Computed values

With r2SCAN meta-GGA, we obtain for a (101) slab of Ag1 Cu5 Zn4 in #123 (8.6 Å thick film) an avg. NN distance rNN of 2.502 Å, a height difference between the highest and lowest nuclei in the film of 7.629 Å and a closest atom–atom distance of 2.424 Å.
Calculations on a (0001) slab of Ag5 Al2 in #166 (15.8 Å thick film) with r2SCAN meta-GGA yield an avg. NN distance rNN of 2.802 Å, a height difference between the highest and lowest nuclei in the film of 13.58 Å and a closest atom–atom distance of 2.751 Å.
With r2SCAN meta-GGA, we obtain for a (010) slab of C2 Sc2 V1 in #15 (9.7 Å thick film) an avg. NN distance rNN of 2.078 Å, a height difference between the highest and lowest nuclei in the film of 9.328 Å and a closest atom–atom distance of 1.940 Å.
Calculations on the (110) surface of Sr3CaZn2 in P4mm (8.1 Å film) with r2SCAN meta-GGA yield an avg. NN distance rNN of 3.226 Å, a height difference between the highest and lowest nuclei in the film of 5.715 Å and a closest atom–atom distance of 3.040 Å.